Computed values

* Hf3 N1 Zn3 (Fd-3m, no. 227): r2SCAN meta-GGA ZPE-induced relative change in equilibrium volume 0.44 % of volume, average atomic volume at 300 K 15.37 Å³ per atom, density at 300 K 11.51 g cm⁻³, static bulk modulus 148 GPa, bulk modulus at 0 K 146 GPa, bulk modulus at 300 K 142 GPa
* ordered Cd0.75Zn0.25Te (I-42m, no. 121): r²SCAN+rVV10 max. phonon frequency 187 1/cm, frequency of the highest longitudinal optical (LO) mode at the Γ point 187 1/cm, mean phonon frequency 108 1/cm, Debye temperature from the mean phonon frequency 207 K, widest gap in the phonon density of states 0 1/cm, vibrational zero-point energy 20.0 meV per atom